Pd2Ag2Au7 [Immm] by DFT-r2SCAN -> formation energy from the elements -0.02 eV/atom
LaSnGe2 [P4/mmm] by DFT-r2SCAN -> formation energy from the elements -0.43 eV/atom
CuC3NH4I [P-1] by r²SCAN+rVV10 -> formation energy from the elements -0.11 eV/atom
Cu2OsCl6 [R-3] by r²SCAN+rVV10 -> formation energy from the elements -0.68 eV/atom
Y3As2P [P-3m1] by DFT-r2SCAN -> formation energy from the elements -1.83 eV/atom
Cs6TlAs3 [P2_1/m] by r²SCAN+rVV10 -> formation energy from the elements -0.55 eV/atom
K2Mg2SbAs [P4mm] by r²SCAN+rVV10 -> formation energy from the elements -0.78 eV/atom
MnCrN2 [I-42d] by DFT-r2SCAN -> formation energy from the elements -0.63 eV/atom
YbMgPd [Pnma] by DFT-r2SCAN -> formation energy from the elements -0.67 eV/atom
Ta5Rh [Cmmm] by DFT-r2SCAN -> formation energy from the elements -0.21 eV/atom
Ti5Ga2Sb2 [Cmce] by DFT-r2SCAN -> formation energy from the elements -0.56 eV/atom
Li4Pa3S8 [C2] by DFT-r2SCAN -> formation energy from the elements -1.70 eV/atom
NaLiMoO4 [Cmcm] by DFT-r2SCAN -> formation energy from the elements -2.25 eV/atom
MgCoGeO4 [Imma] by r²SCAN+U -> formation energy from the elements -2.08 eV/atom
RbIn2NpI6 [R3] by r²SCAN+U -> formation energy from the elements -1.12 eV/atom
RbGaSiO4 [P31c] by DFT-r2SCAN -> formation energy from the elements -2.55 eV/atom
NiPtTe3 [R-3m] by r²SCAN+rVV10 -> formation energy from the elements -0.30 eV/atom
CsTlGeF6 [P312] by DFT-r2SCAN -> formation energy from the elements -2.68 eV/atom
SrMg2In3 [P6_3/mmc] by DFT-r2SCAN -> formation energy from the elements -0.27 eV/atom
AgMg3S4 [Pm-3m] by DFT-r2SCAN -> formation energy from the elements -1.26 eV/atom
ScMg3Pt3 [Cmmm] by DFT-r2SCAN -> formation energy from the elements -0.88 eV/atom
BaRu2BP [I4mm] by DFT-r2SCAN -> formation energy from the elements -0.73 eV/atom
RbDyMo2O8 [P-3m1] by DFT-r2SCAN -> formation energy from the elements -2.62 eV/atom
K3BaAc2O6 [C2/m] by DFT-r2SCAN -> formation energy from the elements -2.46 eV/atom
EuPdIn [Pnma] by DFT-r2SCAN -> formation energy from the elements -0.78 eV/atom
Ti4AgZn5 [P4/mmm] by DFT-r2SCAN -> formation energy from the elements -0.22 eV/atom
MnPt6Sn [P4/mmm] by DFT-r2SCAN -> formation energy from the elements -0.44 eV/atom
Ru2O3F3 [R-3] by DFT-r2SCAN -> formation energy from the elements -1.49 eV/atom
CaLaCu2Si2 [P-3m1] by DFT-r2SCAN -> formation energy from the elements -0.56 eV/atom
Ba7BiSe5 [Cmcm] by r²SCAN+rVV10 -> formation energy from the elements -2.05 eV/atom
MgPd8In2 [C2/m] by DFT-r2SCAN -> formation energy from the elements -0.48 eV/atom
Na3Ce2ThSe6 [C2/m] by r²SCAN+rVV10 -> formation energy from the elements -1.87 eV/atom